Computed values

Within r2SCAN, AgInTe2 (P3m1) (-0.8% biaxial strain in the (0001) plane) is found to have a near-Fermi-level density of states (DOS, window half-width ≈ 0.2 eV) of 0.119 states/eV per atom.

Sc₄AsS₃ (I4/mmm) was studied in r2SCAN, where its near-Fermi-level density of states (DOS, window half-width ≈ 0.2 eV) equals 0.471 states/eV per atom.

Within PBEsol, Cu₇Al (Fm-3m) is found to have a near-Fermi-level density of states (DOS, window half-width ≈ 0.2 eV) of 0.255 states/eV per atom.

Hf3NbC2Si2 (P3m1) (+1.5% uniaxial strain along [1-100]) was studied in TM, where its near-Fermi-level density of states (DOS, window half-width ≈ 0.2 eV) equals 0.449 states/eV per atom.

Within PBEsol, Sn5C4O (R-3m) is found to have a near-Fermi-level density of states (DOS, window half-width ≈ 0.2 eV) of 0.200 states/eV per atom, a Voigt–Reuss–Hill shear modulus of 49.18 GPa, a Young's modulus (Voigt–Reuss–Hill average) of 131.5 GPa, an elastic stiffness constant C11 of 268.2 GPa, an elastic stiffness constant C12 of 77.55 GPa and an elastic stiffness constant C13 of 62.59 GPa.

Au₂SnSb₂ (R-3m) (+1.5% biaxial strain parallel to (0001)) was studied in LDA, where its near-Fermi-level density of states (DOS, window half-width ≈ 0.2 eV) equals 0.493 states/eV per atom, its total energy per atom referenced to zero strain equals 2.008 meV atom⁻¹ and its average in-plane stress (tensile positive) equals 0.992 GPa.

Within PBEsol, RuAg₂Cu₃ (P3m1) is found to have a near-Fermi-level density of states (DOS, window half-width ≈ 0.2 eV) of 0.638 states/eV per atom and a spin polarisation near the Fermi level of 1.06 %.

Fe₄Ti₃Si (Im-3m) (at a pressure of 15 GPa) was studied in PBEsol, where its near-Fermi-level density of states (DOS, window half-width ≈ 0.2 eV) equals 0.179 states/eV per atom.

Within r2SCAN, WMn₄ (I4/m) (remark: doubtful) is found to have a near-Fermi-level density of states (DOS, window half-width ≈ 0.2 eV) of 0.968 states/eV per atom.

Within rVV10, Ni2MoS2Se4 (P3m1) is found to have a near-Fermi-level density of states (DOS, window half-width ≈ 0.2 eV) of 0.465 states/eV per atom.

Within LDA, AgVS₂ (P6₃/mmc) is found to have a near-Fermi-level density of states (DOS, window half-width ≈ 0.2 eV) of 0.467 states/eV per atom.

Within r2SCAN, AuNiSn (P-62m) (+1.6% biaxial strain parallel to (11-20)) is found to have a near-Fermi-level density of states (DOS, window half-width ≈ 0.2 eV) of 0.547 states/eV per atom and an average in-plane stress (tensile positive) of 0.531 GPa.